Calculated properties

Task: estimate the DFT (r2SCAN) result for Ga2PbTe4 [Cccm].
Answer: mh* (harmonic average over directions) 0.455 m0

Q: What does MGGAC give for GaAl2SbP2 [Cm] (remark: doubtful)?
A: The mh* (harmonic average over directions) is 0.429 m0.

Q: What does DFT (r2SCAN) give for Cs2TlInI4 [P2/m] (remark: doubtful)?
A: The mh* (harmonic average over directions) is 1.372 m0.

Q: What does DFT (r2SCAN) give for TlGa2Al3As6 [P3m1]?
A: The mh* (harmonic average over directions) is 0.169 m0.

Task: estimate the AM05 result for In2S2Te [I41md].
Answer: mh* (harmonic average over directions) 2.180 m0

Task: estimate the r2SCAN+D4 result for BrIIn2Se2 [Cm] (remark: doubtful).
Answer: mh* (harmonic average over directions) 0.611 m0

Task: estimate the DFT-PBEsol result for CuO2Rb5Te [P4/mmm] (remark: doubtful).
Answer: mh* (harmonic average over directions) 2.574 m0

Task: estimate the WC result for As3GePSiZn2 [P1].
Answer: mh* (harmonic average over directions) 0.148 m0

Task: estimate the DFT (LDA) result for Al2Ga3InP6 [Pmm2].
Answer: mh* (harmonic average over directions) 0.367 m0

Q: What does MGGAC give for Al2Ga2InP5 [Imm2]?
A: The mh* (harmonic average over directions) is 0.383 m0.

Task: estimate the DFT (r2SCAN) result for B3InN4 [P-43m].
Answer: mh* (harmonic average over directions) 0.908 m0

Task: estimate the r2SCAN+rVV10 result for AlLuO8Ta2 [Cmmm].
Answer: mh* (harmonic average over directions) 2.975 m0